Relaxed structures from a DFT study of Mg on Si's site next to P on C's site in SiC (P63mc); 4H polytype

They can include metastable forms, forms that only their symmetry keeps from distorting, and reference structures, such as a clean host or a free molecule. Many lattices were held, and may come from another functional. Learned potentials proposed many of the starting structures, and made any amorphous part.

A supercell with the defect (47 C, 1 Mg, 1 P and 47 Si atoms, charge -1), relaxed in r2SCAN:
96
Lattice="9.2337 5.3311 0 -9.2337 5.3311 0 0 5.3311 10.0772" pbc="T T T"
P -1.537 2.666 1.787
C 1.591 2.665 1.884
C -6.152 5.328 1.886
C 3.075 5.328 1.886
C 6.129 5.285 1.887
C -3.103 5.377 1.888
C 0.027 5.379 1.888
C -4.616 7.995 1.89
C -1.539 8.001 1.889
C 1.539 7.996 1.891
C 4.565 7.996 1.883
C 0.027 10.616 1.887
Si -4.618 4.441 2.518
Si 1.542 4.441 2.518
Si 4.599 4.419 2.517
Si -6.127 7.101 2.515
Si -3.085 7.136 2.523
Si 0.009 7.137 2.523
Si 3.052 7.101 2.514
Si 1.559 9.75 2.517
Si -1.538 9.77 2.526
Si 0.17 1.681 2.576
Si -1.537 4.637 2.578
Si 5.988 7.012 2.575
C 1.542 4.437 4.411
C -1.537 4.479 4.445
C -6.152 7.099 4.408
C -3.075 7.116 4.422
C 0 7.116 4.422
C 3.077 7.099 4.407
C 6.127 7.096 4.439
C -4.621 9.767 4.413
C -1.538 9.775 4.424
C 1.546 9.767 4.413
C 4.616 9.768 4.41
C 0.032 12.426 4.44
Si -3.093 5.34 5.048
Si 0.017 5.34 5.049
Si 3.079 5.328 5.042
Si -4.623 7.992 5.037
Si 1.547 7.992 5.037
Si 7.696 8.001 5.014
Si -3.084 10.658 5.048
Si 0.008 10.657 5.048
Si 3.079 10.659 5.042
Si -7.679 7.997 5.054
Si -1.538 8 5.076
Si 4.602 7.996 5.054
C 0.023 5.322 6.91
C -4.638 7.988 6.905
C 1.56 7.988 6.904
C 4.611 7.999 6.927
C -6.152 10.661 6.928
C -3.081 10.68 6.91
C 0.004 10.68 6.909
C 3.074 10.661 6.927
C 6.133 10.652 6.909
C -1.539 13.332 6.91
C 1.544 13.33 6.928
C -1.539 7.997 6.977
Si -1.54 6.149 7.55
Si 1.541 6.223 7.559
Si -6.161 8.888 7.568
Si -3.142 8.92 7.553
Si 0.062 8.92 7.553
Si 3.081 8.888 7.568
Si 6.151 8.881 7.56
Si -4.621 11.558 7.566
Si -1.539 11.552 7.551
Si 1.541 11.558 7.566
Si 4.614 11.553 7.558
Si 0.003 14.213 7.56
C -1.54 5.969 9.356
C -3.296 9.013 9.359
C 0.218 9.013 9.358
C -1.538 11.548 9.446
C 1.533 6.225 9.451
Mg -1.539 7.997 9.547
C 6.141 8.848 9.452
C -6.195 8.893 9.457
C 3.115 8.893 9.458
C -4.641 11.584 9.456
C 1.565 11.585 9.456
C 4.621 11.555 9.45
C 0.013 14.181 9.453
Si -4.635 8.02 10.049
Si 1.558 8.021 10.05
Si 6.166 10.634 10.048
Si -3.106 10.669 10.049
Si 0.03 10.671 10.049
Si -0.01 15.967 10.049
Si 4.618 7.998 10.072
Si -6.16 10.666 10.064
Si 3.085 10.667 10.065
Si -1.538 13.322 10.064
Si 1.538 13.329 10.072

A supercell with the defect (47 C, 1 Mg, 1 P and 47 Si atoms, charge -1), relaxed in HSE06:
96
Lattice="9.2337 5.3311 0 -9.2337 5.3311 0 0 5.3311 10.0772" pbc="T T T"
P -1.537 2.666 1.79
C 1.592 2.665 1.884
C -6.152 5.328 1.886
C 3.075 5.328 1.886
C 6.129 5.284 1.888
C -3.103 5.377 1.888
C 0.027 5.379 1.888
C -4.616 7.995 1.891
C -1.539 8.001 1.889
C 1.539 7.996 1.891
C 4.565 7.996 1.883
C 0.027 10.616 1.888
Si -4.617 4.441 2.518
Si 1.542 4.441 2.518
Si 4.599 4.418 2.517
Si -6.127 7.101 2.515
Si -3.085 7.137 2.522
Si 0.009 7.137 2.523
Si 3.052 7.101 2.514
Si 1.559 9.749 2.517
Si -1.538 9.771 2.526
Si 0.173 1.679 2.578
Si -1.537 4.64 2.58
Si 5.985 7.011 2.577
C 1.542 4.437 4.411
C -1.537 4.479 4.446
C -6.152 7.099 4.408
C -3.075 7.116 4.421
C 0 7.116 4.421
C 3.077 7.099 4.407
C 6.127 7.096 4.44
C -4.621 9.767 4.413
C -1.538 9.775 4.423
C 1.546 9.767 4.413
C 4.616 9.767 4.41
C 0.032 12.426 4.441
Si -3.093 5.34 5.047
Si 0.017 5.341 5.048
Si 3.079 5.327 5.042
Si -4.623 7.992 5.036
Si 1.547 7.992 5.036
Si 7.696 8 5.013
Si -3.084 10.657 5.048
Si 0.008 10.657 5.048
Si 3.079 10.658 5.042
Si -7.678 7.997 5.055
Si -1.538 8 5.074
Si 4.602 7.996 5.054
C 0.023 5.323 6.91
C -4.638 7.988 6.904
C 1.56 7.988 6.903
C 4.611 7.999 6.929
C -6.152 10.661 6.928
C -3.081 10.68 6.91
C 0.003 10.68 6.909
C 3.074 10.661 6.928
C 6.132 10.653 6.909
C -1.539 13.332 6.91
C 1.544 13.331 6.929
C -1.539 7.997 6.974
Si -1.54 6.15 7.547
Si 1.541 6.223 7.559
Si -6.161 8.888 7.569
Si -3.141 8.92 7.55
Si 0.062 8.92 7.55
Si 3.08 8.888 7.569
Si 6.151 8.881 7.56
Si -4.62 11.558 7.566
Si -1.539 11.553 7.551
Si 1.541 11.558 7.566
Si 4.614 11.553 7.559
Si 0.003 14.213 7.561
C -1.54 5.967 9.355
C -3.298 9.014 9.358
C 0.22 9.014 9.356
C -1.538 11.549 9.446
C 1.534 6.225 9.451
Mg -1.539 7.998 9.549
C 6.141 8.848 9.453
C -6.195 8.893 9.457
C 3.116 8.893 9.458
C -4.641 11.584 9.456
C 1.565 11.586 9.456
C 4.621 11.555 9.451
C 0.014 14.181 9.453
Si -4.636 8.02 10.049
Si 1.559 8.02 10.049
Si 6.165 10.633 10.048
Si -3.106 10.67 10.048
Si 0.03 10.672 10.048
Si -0.009 15.966 10.049
Si 4.618 7.998 10.072
Si -6.159 10.666 10.064
Si 3.084 10.666 10.064
Si -1.538 13.323 10.064
Si 1.538 13.329 10.072

A supercell with the defect (47 C, 1 Mg, 1 P and 47 Si atoms, charge -1), relaxed in PBEsol:
96
Lattice="9.2337 5.3311 0 -9.2337 5.3311 0 0 5.3311 10.0772" pbc="T T T"
P -1.537 2.666 1.773
C 1.592 2.666 1.883
C -6.152 5.327 1.886
C 3.075 5.327 1.886
C 6.13 5.283 1.887
C -3.104 5.377 1.887
C 0.028 5.379 1.887
C -4.616 7.995 1.891
C -1.539 8.001 1.889
C 1.539 7.995 1.891
C 4.565 7.997 1.882
C 0.026 10.615 1.887
Si -4.617 4.44 2.517
Si 1.542 4.441 2.518
Si 4.598 4.419 2.518
Si -6.127 7.1 2.515
Si -3.084 7.137 2.524
Si 0.009 7.138 2.524
Si 3.052 7.1 2.515
Si 1.56 9.75 2.518
Si -1.538 9.771 2.526
Si 0.172 1.68 2.578
Si -1.537 4.639 2.581
Si 5.986 7.011 2.577
C 1.543 4.436 4.41
C -1.537 4.478 4.447
C -6.153 7.099 4.407
C -3.074 7.116 4.421
C 0 7.117 4.421
C 3.078 7.099 4.407
C 6.129 7.098 4.441
C -4.621 9.767 4.413
C -1.538 9.775 4.422
C 1.546 9.767 4.413
C 4.616 9.767 4.409
C 0.031 12.428 4.442
Si -3.094 5.34 5.047
Si 0.018 5.341 5.047
Si 3.079 5.328 5.043
Si -4.624 7.991 5.035
Si 1.548 7.991 5.035
Si 7.696 8.001 5.013
Si -3.083 10.658 5.047
Si 0.007 10.657 5.047
Si 3.079 10.659 5.043
Si -7.678 7.997 5.056
Si -1.538 8 5.075
Si 4.602 7.997 5.055
C 0.024 5.323 6.91
C -4.638 7.986 6.904
C 1.56 7.987 6.903
C 4.61 7.999 6.93
C -6.152 10.661 6.93
C -3.08 10.681 6.909
C 0.002 10.681 6.909
C 3.073 10.661 6.928
C 6.131 10.653 6.909
C -1.539 13.333 6.91
C 1.544 13.331 6.931
C -1.539 7.997 6.976
Si -1.54 6.149 7.543
Si -3.142 8.92 7.546
Si 0.062 8.92 7.546
Si 1.541 6.223 7.56
Si -6.16 8.888 7.571
Si 3.079 8.888 7.571
Si 6.151 8.882 7.561
Si -4.62 11.558 7.567
Si -1.539 11.554 7.551
Si 1.54 11.558 7.568
Si 4.613 11.553 7.56
Si 0.002 14.214 7.562
C -1.54 5.966 9.354
C -3.299 9.014 9.358
C 0.22 9.015 9.356
C -1.538 11.55 9.447
C 1.534 6.225 9.453
Mg -1.539 7.997 9.533
C 6.141 8.848 9.453
C -6.194 8.892 9.458
C 3.114 8.893 9.46
C -4.64 11.584 9.457
C 1.564 11.585 9.457
C 4.62 11.554 9.452
C 0.013 14.182 9.454
Si -4.636 8.017 10.051
Si 1.559 8.017 10.052
Si 4.618 7.998 10.074
Si 6.162 10.633 10.05
Si -6.158 10.665 10.065
Si -3.104 10.672 10.051
Si 0.028 10.674 10.051
Si 3.082 10.665 10.065
Si -1.538 13.324 10.065
Si 1.538 13.329 10.074
Si -0.007 15.967 10.051

A supercell with the defect (47 C, 1 Mg, 1 P and 47 Si atoms, charge -1), relaxed in RPBE:
96
Lattice="9.2337 5.3311 0 -9.2337 5.3311 0 0 5.3311 10.0772" pbc="T T T"
P -1.537 2.666 1.777
C 1.592 2.666 1.883
C -6.152 5.328 1.886
C 3.075 5.327 1.886
C 6.13 5.284 1.886
C -3.104 5.377 1.887
C 0.028 5.379 1.887
C -4.616 7.995 1.891
C -1.539 8.001 1.889
C 1.539 7.995 1.891
C 4.565 7.997 1.882
C 0.026 10.615 1.887
Si -4.617 4.44 2.517
Si 1.542 4.441 2.518
Si 4.598 4.419 2.518
Si -6.127 7.1 2.515
Si -3.084 7.137 2.524
Si 0.008 7.137 2.524
Si 3.053 7.1 2.515
Si -1.538 9.771 2.526
Si 1.559 9.75 2.518
Si 0.172 1.68 2.578
Si -1.537 4.639 2.581
Si 5.987 7.011 2.577
C 1.543 4.436 4.41
C -1.537 4.478 4.446
C -6.153 7.099 4.407
C -3.074 7.116 4.421
C -0.001 7.117 4.421
C 3.078 7.099 4.407
C 6.129 7.097 4.44
C -4.621 9.767 4.413
C -1.538 9.775 4.422
C 1.546 9.767 4.413
C 4.616 9.767 4.409
C 0.03 12.428 4.441
Si -3.094 5.34 5.046
Si 0.018 5.341 5.047
Si 3.079 5.328 5.043
Si -4.623 7.991 5.035
Si 1.547 7.991 5.035
Si 7.696 8.001 5.012
Si -3.083 10.658 5.047
Si 0.007 10.657 5.047
Si 3.079 10.658 5.043
Si -7.678 7.997 5.055
Si -1.538 8 5.076
Si 4.602 7.997 5.055
C 0.024 5.323 6.909
C -4.638 7.986 6.904
C 1.56 7.987 6.903
C 4.61 7.999 6.93
C -6.152 10.661 6.929
C -3.08 10.681 6.909
C 0.002 10.681 6.909
C 3.073 10.661 6.928
C 6.131 10.653 6.909
C -1.539 13.333 6.909
C 1.544 13.331 6.93
C -1.539 7.997 6.976
Si -1.54 6.149 7.544
Si -3.142 8.92 7.548
Si 0.062 8.92 7.548
Si 1.541 6.223 7.56
Si -6.16 8.888 7.57
Si 3.079 8.888 7.57
Si 6.152 8.882 7.561
Si -4.62 11.557 7.567
Si -1.539 11.554 7.551
Si 1.54 11.558 7.567
Si 4.613 11.553 7.56
Si 0.002 14.214 7.562
C -1.54 5.967 9.356
C -3.298 9.014 9.359
C 0.22 9.014 9.358
C -1.538 11.549 9.447
C 1.534 6.225 9.452
Mg -1.539 7.997 9.537
C 6.141 8.848 9.453
C -6.195 8.893 9.458
C 3.115 8.893 9.459
C -4.641 11.584 9.457
C 1.564 11.585 9.457
C 4.621 11.555 9.452
C 0.013 14.181 9.454
Si 6.163 10.634 10.05
Si -4.636 8.018 10.051
Si 1.559 8.018 10.051
Si 4.618 7.998 10.074
Si -6.159 10.665 10.065
Si -3.104 10.671 10.05
Si 0.028 10.673 10.05
Si 3.083 10.666 10.065
Si -1.538 13.324 10.064
Si 1.538 13.329 10.073
Si -0.008 15.967 10.05
